Within HSE06 hybrid DFT, the H–vacancy complex (H(i)–V(O)) in m-ZrO2 (charge -2, spin 1/2, on the O site with 4 Zr at a mean 2.21 Å, about C1 symmetry, nucleus: Zr with 6 O at 2.11 to 2.29 Å, with the most spin) (remark: hardly checked against measurements for such a metal; much of the isotropic part may be the PAW potential's error; the isotropic part is numerically unsure by about 3 MHz; the orbital term is left out, and may be large; the isotropic part lacks core polarization) is found to have a ⁹¹Zr isotropic hyperfine coupling constant of 29.6 MHz.
Within PBEsol on HSE06 geometries, Al on Zr's site in HfZrO4 [Pc] (polar orthorhombic phase, Hf and Zr in alternate (001) planes, charge 0, spin 1/2, about C1 symmetry, nucleus: Zr with 7 O at 2.04 to 2.29 Å, 3.68 Å from the atom with the most spin) (remark: a lower, rearranged state exists; the isotropic part is numerically unsure by about 3 MHz; the isotropic part lacks core polarization) is found to have a ⁹¹Zr isotropic hyperfine coupling constant of 3.68 MHz.